Computed values

According to BLYP, YPd2Zn (Fm-3m) has a calculated band-gap energy of 0.00 eV.

According to HSE06, InB3N4 (P-4m2) has a calculated band-gap energy of 2.95 eV.

Experimentally, CoBi (phase not stated) has a band gap of 0 eV (a metal, no gap). According to r2SCAN+rVV10, the Co-Bi compound CoBi (P6_3/mmc) has a calculated band-gap energy of 0.00 eV.

Experiment gives unstrained HgSe (F-43m) a band gap of 0.0 eV (zero-gap material). According to HSE06, tiemannite (HgSe) ((110) biaxial strain, ε∥ = +2%, ε⊥ = 0) has a calculated band-gap energy of 0.00 eV.